First-principles data

ωB97X-D3(BJ) run on the gas-phase ligand exchange NiH(tmeda)Cl + AlH3 → NiH2(tmeda) + AlH2Cl, tmeda: tetramethylethylenediamine finished: Ni-H distance (new bond, first product) = 1.46 Å, Ni–H Mayer bond order in the first product (new bond) = 0.97, Hirshfeld atomic charge of nickel in product 1 = -0.15 e, Al-Cl bond length in the second product (bond formed by the reaction) = 2.10 Å, MBO(Al–Cl) for the new bond in the second product = 1.18, Hirshfeld charge on Al in the second product = 0.52 e